Calculated properties

Crystal	Space group	System	Theory	Remark	Result
Si3Ge (P-4m2) with Pb on 1.04% of the Si sites (3.8×10²⁰ cm⁻³)	-	ordered alloy, periodic array of neutral dopants, site beside 2 Si and 2 Ge, at the undoped r2SCAN lattice, site symmetry mm2, no spin-orbit coupling	HSE06 on r2SCAN geometries	not checked against measurements; another form is close in energy, and other methods may prefer it	dopant scattering potential for electrons (rms matrix element times cell volume, between states 0.57 Å⁻¹ apart and 0.21 eV from the band edge) 34 eV Å³
amorphous Ga-Zn oxide (Ga:Zn = 1:1)	-	Zn atom (bonded to 4 O; 3.96 Å from the defect) at an O vacancy (charge 0; the missing O was bonded to 2 Ga and 1 Zn; nearest metals Ga at 1.4 Å, Zn at 1.9 Å, Ga at 2.0 Å, Ga at 3.3 Å and Ga at 3.4 Å)	LAK on r2SCAN geometries	such values missed their lab check; a learned potential made the glass	quadrupole coupling C_Q of ⁶⁷Zn -26.0 MHz
F at the Σ3 (111)[1-10] symmetric tilt grain boundary in bcc W	-	interstitial, 1.44 solute atoms per nm²	r2SCAN + Landauer transport	this method missed its lab check on pure metals' clean boundaries; may not be converged	specific resistance added to the clean boundary's -0.12 fΩ m²; specific resistance 1.35 fΩ m²; mean electron reflection probability 53.3 %; Landauer conductance per area 0.3948 ×10¹⁵ S/m²
gaseous MnCp(CO)2(NCMe)⁺	-	doublet, cation of: (acetonitrile)dicarbonyl(cyclopentadienyl)manganese	ωB97X-D3(BJ)	-	Cp-Mn-N angle 126 degrees
aqueous Ge–O bond-breaking reaction between H2O and Ge(OH)3-OSiH3 (a molecular model of the oxide of SiGe)	-	A-type (associative) path, +1 explicit H2O, neat water	r2SCAN-D4/SMD//B3LYP-D4	this method missed its lab check	Gibbs energy of the reactant complex relative to the separated reactants (25 °C) 11.7 kJ/mol; Gibbs energy of the intermediate relative to the separated reactants (adduct, 25 °C) 24.4 kJ/mol; Gibbs energy of the second transition state relative to the separated reactants (Ge-O breaks and 2 H transfers, 25 °C) 62.3 kJ/mol; Gibbs energy of the product complex relative to the separated reactants (25 °C) 19.5 kJ/mol
a-InGaZnO (In:Ga:Zn = 5:1:6)	-	In atom (neighbours O at 2.04, 2.14, 2.15 and 2.23 Å; H at 1.81 Å; nearest metal Zn at 3.10 Å; 1.81 Å from the defect) at an O vacancy holding one H (charge -1; as H on metal; the missing O was bonded to 3 In and 1 Ga; nearest metals In at 2.2 Å, In at 2.6 Å, Ga at 2.7 Å, In at 2.8 Å and In at 3.3 Å)	LAK ΔSCF on r2SCAN geometries	not checked against measurements; a learned potential made the glass; it may ionize in a larger cell; metals trap two of the electrons, and in HSE06 such forms are almost never as stable as charge +1; without the cell's charged background, about 0.2 eV higher per unit of positive charge	core-level In 3d binding-energy shift (relative to its element's mean in the defect-free film) -0.26 eV
elementary step N2H4* → 2 NH2* over Rh(211) in the presence of 1.7 coadsorbed acac ligands per nm²	-	1.78 nm² cell, acac: acetylacetonate	harmonic transition-state theory on RPBE//rev-vdW-DF2	any barrier to entering the layer is left out	log10 of the reaction probability per collision from the gas (300 °C, if the layer doesn't block it) 0.0
amorphous gallium zinc oxide with an atomic Ga:Zn ratio of 1:5	-	O atom (bonded to 2 Ga and 1 Zn; 3.04 Å from the defect) at interstitial H (charge -1; as a hydroxyl; nearest metals Ga at 2.4 Å, Zn at 2.4 Å, Zn at 2.8 Å, Zn at 3.0 Å and Zn at 3.1 Å)	r2SCAN	such values missed their lab check; a learned potential made the glass; metals trap two of the electrons, and in HSE06 such forms are almost never as stable as charge +1; includes a lasting rearrangement of the glass	quadrupole coupling C_Q of ¹⁷O 4.42 MHz; field-gradient asymmetry η 0.75
InP	F-43m, no. 216	Cd_In substitutional defect at a 90° Shockley partial with In core, Burgers vector 1/6⟨112⟩, line along ⟨110⟩, glide plane (111), core structure: glide set, with the double-period reconstruction, one defect per 16.7 Å of line	r2SCAN	this method missed its lab check in Si; includes the potential of a charged line, which depends on the cell	binding energy to the dislocation (positive if they attract, Fermi level 0.54 eV above the valence band) 0.76 eV; binding energy to the dislocation (positive if they attract, Fermi level 1.03 eV above the valence band) 0.00 eV
elementary step CH3CH(CH3)OH* → CH3CH(CH2)OH* + H* on C6H6-covered Mo(110) with 1.7 preadsorbed C6H6 per nm²	-	slab cell with a surface area of 1.75 nm²	RPBE//rev-vdW-DF2	any barrier to entering the layer is left out	energy of the transition state relative to the gas-phase reactant 1.44 eV
OH/H-terminated Si(100)-(2×1) (one of each per dimer, all OH on the same side of the dimer row)	-	reaction O-H* + Si2Cl6 → O-Si(SiCl3)Cl2* + HCl (first ligand exchange; SiCl3 = trichlorosilyl), A_cell = 1.18 nm²	r2SCAN+rVV10	so low a frequency is only rough	lower bound on the transition state's imaginary frequency 36 cm-1
hexagonal ZnO (P63mc) with Hf substituting for 6.25% of the Zn atoms (2.6×10²¹ cm⁻³)	-	neutral dopants in a periodic supercell, lattice constants fixed at the undoped r2SCAN values, 3m site symmetry, without SOC	HSE06 on r2SCAN geometries	this method missed its lab check; another form is close in energy, and other methods may prefer it	rise of the absorption edge (undoped host with as many electrons in rigid bands) 2.791 eV; optical effective mass (undoped host with as many electrons in rigid bands) 0.668 m_e; unscreened plasma energy (undoped host with as many electrons in rigid bands) 3.31 eV
reaction Ni(iPr-amd)2* → Ni(iPr-amd)* + iPr-amd* on Ni/Si-terminated NiSi(111)	-	iPr-amd: N,N'-diisopropylacetamidinate	harmonic transition-state theory on r2SCAN+rVV10//rev-vdW-DF2	the same calculation in rev-vdW-DF2 missed its lab check on barriers; the surface itself rearranges; no saddle was found on the path	log10 of the forward rate constant in s⁻¹ (200 °C) 3.5; log10 of the forward rate constant in s⁻¹ (300 °C) 5.3; log10 of the forward rate constant in s⁻¹ (400 °C) 6.5; log10 of the backward rate constant in s⁻¹ (300 °C, per site at unit coverages) -19.8
TiO2 in the anatase structure with 1 Ti vacancy accompanying 4 Ti-site Sb per 16 formula units	-	lowest-energy configuration found, zero stress, space group P1, axes of the ideal anatase cell with a ≤ b	PBEsol	the same calculation in r2SCAN+rVV10 missed its lab check	soft-mode frequency along a 144 cm-1; soft-mode frequency along b 89 cm-1; soft-mode frequency along c 322 cm-1; soft-mode share of the ionic permittivity along a 0.16; soft-mode share of the ionic permittivity along b 0.13; soft-mode share of the ionic permittivity along c 0.11
ZnO (P63mc) with P on 1.39% of the Zn sites (5.9×10²⁰ cm⁻³)	-	periodic array of neutral dopants, at the undoped r2SCAN lattice, site symmetry 3m, no spin-orbit coupling	LAK on r2SCAN geometries	not checked against measurements	number of free electrons per dopant 3
pristine Ir(111) slab	-	band of the skeletal bend at N bonded to two C and two Ir (mixed with the antisymmetric Ir-N stretch of N bonded to two C and two Ir; skeletal bend at Ir bonded to 9 Ir and N; the 2nd highest in wavenumber of 3 such; one mode per cell) at the reacting site before the step SiMe3* → SiMe2* + Me* (earlier: SiMe3(NMe2) dissociates at its bond to NMe2), 1.0 nm² per periodic cell	r2SCAN+rVV10	such values missed their lab check in r2SCAN+rVV10	harmonic wavenumber 434 cm-1; harmonic wavenumber with D in place of H 386 cm-1
MgZnO2	Pmc21	interstitial H, an ordered alloy	r2SCAN	-	distance from the H atom to its nearest neighbour, O (charge +1) 0.96 Å; distance from the H atom to its nearest neighbour, Zn (charge -1) 1.74 Å
cleavage of the B–O bond in the borosilicate glass model cluster B(OH)2-OSi(OH)3 by aqueous HF	-	associative pathway, 6 additional explicit waters, etchant concentration 1 mol/L	ωB97M-V/SMD//B3LYP-D4	this method missed its lab check	Gibbs energy of the reactant complex relative to the separated reactants (25 °C) 9.5 kJ/mol; Gibbs energy of the first transition state relative to the separated reactants (B-F forms and H transfer, 25 °C) 40.0 kJ/mol; Gibbs energy of the first intermediate relative to the separated reactants (adduct, 25 °C) 11.5 kJ/mol; Gibbs energy of the second transition state relative to the separated reactants (H transfer, 25 °C) 29.4 kJ/mol; Gibbs energy of the second intermediate relative to the separated reactants (adduct, 25 °C) 23.9 kJ/mol; Gibbs energy of the third transition state relative to the separated reactants (B-O breaks, 25 °C) 32.7 kJ/mol
InGaZnO4 (amorphous, low density, 5.53 g/cm³)	-	O atom (bonded to 1 Ga and 2 Zn; 3.01 Å from the defect) at an O vacancy holding one H (charge -1; as H on metal; the missing O was bonded to 1 Ga and 2 Zn; nearest metals Zn at 1.2 Å, Zn at 1.8 Å, Ga at 1.9 Å, Zn at 3.3 Å and Ga at 3.8 Å)	HSE06 on r2SCAN geometries	such values missed their lab check; a learned potential made the glass; it may ionize in a larger cell; metals trap two of the electrons, and in HSE06 such forms are almost never as stable as charge +1	quadrupole coupling C_Q of ¹⁷O 5.53 MHz
monoclinic ZrO2	P21/c	Y on Zr's site next to Y on Zr's site, charge -1, spin 1/2, about C1 symmetry, nucleus: Zr with 7 O at 2.06 to 2.24 Å, 2.12 Å from the atom with the most spin	DD-PBE0 on HSE06 geometries	this charge is never the stable one; the isotropic part is numerically unsure by about 3 MHz; the isotropic part lacks core polarization	isotropic ⁹¹Zr hyperfine coupling a 11.6 MHz
S_O substitutional defect near the interface of amorphous HfO2 on 1L WS2	-	1.3 Å into the amorphous HfO2 from interface 1, at a site bonded to 3 Hf, Fermi level at the VBM of monolayer WS2, against orthorhombic S8 and O2 molecules	r2SCAN+rVV10	one site in one model; not checked against measurements	formation energy (charge +1) 2.76 eV; formation energy (charge 0) 2.79 eV
hydrogen-passivated Si0.5Ge0.5(100)-2×1 surface (one H on each dimer atom)	-	C atom (in C6H18AlN3; bonded to 3 H and N; C-N 1.49 Å; one of 2 alike) of reacted Al(NMe2)3 (inserted into a surface Ge-Si bond), θ = 0.82 nm⁻²	PBEsol ΔSCF on r2SCAN+rVV10 geometries	not checked against measurements; one random arrangement of the alloy; other products may be lower	core-level C 1s binding-energy shift (relative to C bonded to 3 H and N in gaseous Al(NMe2)3) -0.51 eV
hydroxylated rutile SnO2(110) with terminal OH groups at 4.7 per nm² and bridging OH groups at 4.7 per nm²	-	Sn atom (in C2H8NOSn; bonded to O and N, and to 3 O of the surface) of the adsorbed product of the step (O)2Sn(NMe2)2* + H2O → (O)2Sn(NMe2)(OH)* + HNMe2 (earlier: Sn(NMe2)4 binds at O-H and loses NMe2 as HNMe2, then the grafted group loses NMe2 as HNMe2 to another O-H), θ = 0.78 nm⁻²	r2SCAN ΔSCF on r2SCAN+rVV10 geometries	its lab check passed, but had no case like this; one NMe2 had taken a further hydrogen beforehand, which the equation doesn't show; its calibration, in a metal, may not carry over; the product may have lower forms	core-level Sn 3d5/2 binding energy (from the vacuum level of the adsorbate-free surface, calibrated to one measured line) 492.52 eV
gaseous Gd(C9H19N2)(C5Me5)2 (C9H19N2 has SMILES CCC(=NC(C)C)[N-]C(C)C)	-	from the crystal with space group P21/c, 4 formula units per primitive cell, hypothetical packing copied from the Y analogue	rev-vdW-DF2	-	dipole moment 1.62 D; mean Gd-N bond length 2.390 Å; mean Gd-C bond length 2.717 Å
gas-phase dissociative ionization e⁻ + SbMe2(NiPr2) → SbMe2⁺ + NiPr2 + 2 e⁻	-	-	r2SCAN-D4//ωB97X-D3(BJ)	not checked against measurements	thermochemical threshold energy at 0 K 9.52 eV
(0001)-oriented AlN with three-quarters of a monolayer of fluorine atoms, referenced to the topmost aluminum layer	-	Cl atom (bonded to Zr; one of 2 alike) of intact adsorbed ZrCl4, θ = 1.00 nm⁻²	HSE06 ΔSCF on r2SCAN+rVV10 geometries	its lab check passed, but had no case like this; the slab has an unscreened polarization field; the slab's own field lowers the top's lines by roughly 0.55 eV against the substrate's; a bond of the surface opens	core-level Cl 2p3/2 binding energy (from the vacuum level of the adsorbate-free surface, calibrated to one measured line) 204.90 eV
a-InGaZnO (In:Ga:Zn = 4:2:3)	-	O atom (neighbours Ga at 1.83 Å (which has 4 O), Zn at 2.00 Å (4 O), In at 2.11 Å (5 O); 2.72 Å from the defect) at an O vacancy (charge 0; the missing O was bonded to 2 In and 2 Zn; nearest metals Zn at 1.8 Å, In at 1.9 Å, Zn at 2.1 Å, In at 2.4 Å and Ga at 3.4 Å), smeared by 1 eV, energy axis anchored to the peak position measured for ZnO	LAK with a full core hole on r2SCAN geometries	such values missed their lab check; a learned potential made the glass	onset of the O K-edge absorption (where the cross-section reaches 0.25 Mb) 530.98 eV; centroid of the O K-edge absorption (over 528 to 548 eV) 538.87 eV; peak energy of the O K-edge absorption (1st of 5 peaks) 534.4 eV; peak energy of the O K-edge absorption (2nd of 5 peaks) 538.1 eV; peak energy of the O K-edge absorption (3rd of 5 peaks) 539.8 eV; peak energy of the O K-edge absorption (4th of 5 peaks) 542.4 eV
monoclinic HfO2	-	(Ba_Hf + Cu_i) complex, charge 0, spin 1/2, about C1 symmetry, nucleus: Cu with 4 O at 1.90 to 1.93 Å and 2 Hf at 2.55 to 2.56 Å, part of the defect and with the most spin	HSE06	not checked against measurements	quadrupole coupling eQVzz/h of ⁶³Cu 16.8 MHz; field-gradient asymmetry η 0.71
bilayer Ga2Te3 in the α-In2Se3 structure, fourfold sides pointing away from the interface, on the sliding path from AbBcA BaCcB to AbBcA CbAaC stacking	-	site letters run upward through the stack, cations lowercase and anions uppercase	HSE06-D3(BJ) on r2SCAN+rVV10 geometries	not checked against measurements; a layer's own planes slip at some shifts, so it may keep its form only by symmetry	change in the electrostatic potential step (vacuum above minus below) -127.7 mV; switchable 2D polarization (half the magnitude of the change in the vertical dipole per area) 0.565 pC/m
a-InGaZnO (In:Ga:Zn = 1:3:2)	-	Ga atom (bonded to 5 O; 3.95 Å from the defect) at interstitial H (charge -1; as a hydroxyl; nearest metals Ga at 2.4 Å, Zn at 2.5 Å, In at 2.6 Å, Zn at 2.8 Å and Zn at 2.8 Å)	HSE06 on r2SCAN geometries	such values missed their lab check; a learned potential made the glass; metals trap two of the electrons, and in HSE06 such forms are almost never as stable as charge +1	quadrupole coupling C_Q of ⁷¹Ga -15.7 MHz
reaction Pt(CH3)2(CO)2* → Pt(CH3)2(CO)* + CO* on Si-terminated PtSi(011) (axes b < a < c) precovered with 5.7 Cl per nm²	-	slab cell with a surface area of 1.58 nm²	rev-vdW-DF2	this method missed its lab check on clean surfaces' barriers; it binds differently on the clean surface	energy of the transition state less that on the clean surface, both relative to the gas 1.70 eV
the gas-phase protolysis MnCp2 + HBr → MnCpBr + CpH	-	-	transition-state theory with Eckart tunneling on PBE0-D3(BJ)//ωB97X-D3(BJ)	the same calculation in ωB97M-V missed its lab check on rates; a ground state's spin is unsure	log10 of the rate constant in cm³ molecule⁻¹ s⁻¹ (100 °C, high-pressure limit) -13.5; log10 of the rate constant in cm³ molecule⁻¹ s⁻¹ (200 °C, high-pressure limit) -13.4; log10 of the rate constant in cm³ molecule⁻¹ s⁻¹ (300 °C, high-pressure limit) -13.3; log10 of the rate constant in cm³ molecule⁻¹ s⁻¹ (400 °C, high-pressure limit) -13.2